Calculated properties

r²SCAN + T-matrix and Boltzmann transport gives a Mo atom occupying a Ga lattice site in cubic GaAs (charge state -1, free-carrier scattering neglected) (remark: this method missed its lab check on dopants that give free carriers; the defect's scattering is probably a little low; the change in the bonds probably reaches beyond the atoms calculated) a κph (T = 300 K, n_def = 1 × 10¹⁷ cm⁻³) of 42.6 W/mK, a 300 K lattice thermal conductivity at a defect density of 1E18 cm-3 of 42.5 W/mK, a lattice heat conductivity for 1 × 10¹⁹ defects per cubic centimeter at 300 K of 41.7 W/mK, a κL at 300 K with 1 × 10²⁰ defects/cm³ of 35.7 W/mK and a lattice thermal conductivity κL (300 K, 1e21 defects/cm³) of 19.8 W/mK.